Computed values

Calculations on In$_{0.5}$Al$_{0.5}$As$_{0.3125}$P$_{0.6875}$/In$_{0.4375}$Ga$_{0.5625}$As$_{0.875}$P$_{0.125}$ (substrate: InP(001)) with HSE06 + spin-orbit coupling yield a conduction band offset E$_{c}$(In$_{0.4375}$Ga$_{0.5625}$As$_{0.875}$P$_{0.125}$) − E$_{c}$(In$_{0.5}$Al$_{0.5}$As$_{0.3125}$P$_{0.6875}$) of -0.641 eV, a valence band offset E$_{v}$(In$_{0.5}$Al$_{0.5}$As$_{0.3125}$P$_{0.6875}$) − E$_{v}$(In$_{0.4375}$Ga$_{0.5625}$As$_{0.875}$P$_{0.125}$) of -0.450 eV, a calculated E$_{g}$(In$_{0.5}$Al$_{0.5}$As$_{0.3125}$P$_{0.6875}$) of 1.81 eV and a calculated E$_{g}$(In$_{0.4375}$Ga$_{0.5625}$As$_{0.875}$P$_{0.125}$) of 0.720 eV.

Calculations on AlAs$_{1-x}$P$_{x}$ (x = 0.4375)/In$_{x}$Al$_{1-x}$P (x = 0.6875) (substrate: GaAs(001)) with HSE06 + spin-orbit coupling yield a conduction band offset E$_{c}$(In$_{0.6875}$Al$_{0.3125}$P) − E$_{c}$(AlAs$_{0.5625}$P$_{0.4375}$) of 0.348 eV, a valence band offset E$_{v}$(AlAs$_{0.5625}$P$_{0.4375}$) − E$_{v}$(In$_{0.6875}$Al$_{0.3125}$P) of -0.125 eV, a calculated E$_{g}$(AlAs$_{0.5625}$P$_{0.4375}$) of 1.91 eV and a calculated E$_{g}$(In$_{0.6875}$Al$_{0.3125}$P) of 2.14 eV.

Calculations on gallium antimonide/AlAs$_{1-x}$Sb$_{x}$ (x = 0.875) (substrate: GaSb(001)) with HSE06 + spin-orbit coupling yield a conduction band offset E$_{c}$(AlAs$_{0.125}$Sb$_{0.875}$) − E$_{c}$(GaSb) of 0.406 eV, a valence band offset E$_{v}$(GaSb) − E$_{v}$(AlAs$_{0.125}$Sb$_{0.875}$) of 0.513 eV, a calculated E$_{g}$(GaSb) of 0.589 eV and a calculated E$_{g}$(AlAs$_{0.125}$Sb$_{0.875}$) of 1.51 eV.

Calculations on In0.5625Al0.4375As0.3125Sb0.6875/Al0.3125Ga0.6875Sb on InAs(001) with HSE06 + spin-orbit coupling yield a conduction band offset E$_{c}$(Al$_{0.3125}$Ga$_{0.6875}$Sb) − E$_{c}$(In$_{0.5625}$Al$_{0.4375}$As$_{0.3125}$Sb$_{0.6875}$) of 0.337 eV, a valence band offset E$_{v}$(In$_{0.5625}$Al$_{0.4375}$As$_{0.3125}$Sb$_{0.6875}$) − E$_{v}$(Al$_{0.3125}$Ga$_{0.6875}$Sb) of -0.125 eV, a calculated E$_{g}$(In$_{0.5625}$Al$_{0.4375}$As$_{0.3125}$Sb$_{0.6875}$) of 0.784 eV and a calculated E$_{g}$(Al$_{0.3125}$Ga$_{0.6875}$Sb) of 0.996 eV.

Calculations on Ba$_{0.5}$Sr$_{0.5}$Sn$_{0.25}$Ge$_{0.75}$O$_{3}$/Ba$_{0.5}$Sr$_{0.5}$Sn$_{0.25}$Ti$_{0.75}$O$_{3}$ (substrate: Ba$_{0.5}$Sr$_{0.5}$Sn$_{0.25}$Ge$_{0.75}$O$_{3}$(001)) with a dielectric-dependent hybrid + spin-orbit coupling (remark: this method failed a lab check: barrier for electrons) yield a conduction band offset E$_{c}$(Ba$_{0.5}$Sr$_{0.5}$Sn$_{0.25}$Ti$_{0.75}$O$_{3}$) − E$_{c}$(Ba$_{0.5}$Sr$_{0.5}$Sn$_{0.25}$Ge$_{0.75}$O$_{3}$) of 1.36 eV.

With HSE06 + spin-orbit coupling, we obtain for gallium arsenide/In$_{0.4375}$Al$_{0.25}$Ga$_{0.3125}$As$_{0.4375}$P$_{0.5625}$ (substrate: GaAs(001)) a conduction band offset E$_{c}$(In$_{0.4375}$Al$_{0.25}$Ga$_{0.3125}$As$_{0.4375}$P$_{0.5625}$) − E$_{c}$(GaAs) of 0.149 eV, a valence band offset E$_{v}$(GaAs) − E$_{v}$(In$_{0.4375}$Al$_{0.25}$Ga$_{0.3125}$As$_{0.4375}$P$_{0.5625}$) of 0.308 eV, a calculated E$_{g}$(GaAs) of 1.30 eV and a calculated E$_{g}$(In$_{0.4375}$Al$_{0.25}$Ga$_{0.3125}$As$_{0.4375}$P$_{0.5625}$) of 1.76 eV.

Calculations on InAs/In0.25Al0.3125Ga0.4375Sb on AlSb(110) with HSE06 + spin-orbit coupling yield a conduction band offset E$_{c}$(In$_{0.25}$Al$_{0.3125}$Ga$_{0.4375}$Sb) − E$_{c}$(InAs) of 1.20 eV, a valence band offset E$_{v}$(InAs) − E$_{v}$(In$_{0.25}$Al$_{0.3125}$Ga$_{0.4375}$Sb) of -0.511 eV, a calculated E$_{g}$(InAs) of 0.135 eV and a calculated E$_{g}$(In$_{0.25}$Al$_{0.3125}$Ga$_{0.4375}$Sb) of 0.828 eV.

With HSE06 + spin-orbit coupling, we obtain for Al0.1875Ga0.8125As/In0.1875Al0.25Ga0.5625As0.9375Sb0.0625 on GaAs(001) a conduction band offset E$_{c}$(In$_{0.1875}$Al$_{0.25}$Ga$_{0.5625}$As$_{0.9375}$Sb$_{0.0625}$) − E$_{c}$(Al$_{0.1875}$Ga$_{0.8125}$As) of -0.0877 eV, a valence band offset E$_{v}$(Al$_{0.1875}$Ga$_{0.8125}$As) − E$_{v}$(In$_{0.1875}$Al$_{0.25}$Ga$_{0.5625}$As$_{0.9375}$Sb$_{0.0625}$) of -0.175 eV, a calculated E$_{g}$(Al$_{0.1875}$Ga$_{0.8125}$As) of 1.53 eV and a calculated E$_{g}$(In$_{0.1875}$Al$_{0.25}$Ga$_{0.5625}$As$_{0.9375}$Sb$_{0.0625}$) of 1.27 eV.

With HSE06 + spin-orbit coupling, we obtain for In0.625Al0.375As/AlAs0.8125Sb0.1875 on In0.3125Al0.6875As(001) a conduction band offset E$_{c}$(AlAs$_{0.8125}$Sb$_{0.1875}$) − E$_{c}$(In$_{0.625}$Al$_{0.375}$As) of 0.293 eV, a valence band offset E$_{v}$(In$_{0.625}$Al$_{0.375}$As) − E$_{v}$(AlAs$_{0.8125}$Sb$_{0.1875}$) of 0.135 eV, a calculated E$_{g}$(In$_{0.625}$Al$_{0.375}$As) of 1.17 eV and a calculated E$_{g}$(AlAs$_{0.8125}$Sb$_{0.1875}$) of 1.60 eV.

Calculations on β-(Al$_{x}$Ga$_{1-x}$)$_{2}$O$_{3}$ (x = 0.625)/β-Al$_{0.75}$In$_{0.5}$Ga$_{0.75}$O$_{3}$ (substrate: β-Al$_{0.5}$Ga$_{1.5}$O$_{3}$(010)) with a dielectric-dependent hybrid + spin-orbit coupling yield a conduction band offset E$_{c}$(β-Al$_{0.75}$In$_{0.5}$Ga$_{0.75}$O$_{3}$) − E$_{c}$(β-Al$_{1.25}$Ga$_{0.75}$O$_{3}$) of -1.43 eV, a calculated E$_{g}$(β-Al$_{1.25}$Ga$_{0.75}$O$_{3}$) of 6.53 eV and a calculated E$_{g}$(β-Al$_{0.75}$In$_{0.5}$Ga$_{0.75}$O$_{3}$) of 4.94 eV.

With HSE06 + spin-orbit coupling, we obtain for gallium arsenide/In$_{0.375}$Al$_{0.625}$As$_{0.25}$P$_{0.75}$ (substrate: In$_{0.375}$Al$_{0.625}$As$_{0.25}$P$_{0.75}$(001)) a conduction band offset E$_{c}$(In$_{0.375}$Al$_{0.625}$As$_{0.25}$P$_{0.75}$) − E$_{c}$(GaAs) of 0.151 eV, a valence band offset E$_{v}$(GaAs) − E$_{v}$(In$_{0.375}$Al$_{0.625}$As$_{0.25}$P$_{0.75}$) of 0.670 eV, a calculated E$_{g}$(GaAs) of 1.25 eV and a calculated E$_{g}$(In$_{0.375}$Al$_{0.625}$As$_{0.25}$P$_{0.75}$) of 2.08 eV.

Calculations on Hg0.25Mg0.75S/MgS on GaAs(001) with HSE06 + spin-orbit coupling yield a conduction band offset E$_{c}$(MgS) − E$_{c}$(Hg$_{0.25}$Mg$_{0.75}$S) of 1.02 eV, a valence band offset E$_{v}$(Hg$_{0.25}$Mg$_{0.75}$S) − E$_{v}$(MgS) of 0.639 eV, a calculated E$_{g}$(Hg$_{0.25}$Mg$_{0.75}$S) of 2.88 eV and a calculated E$_{g}$(MgS) of 4.53 eV.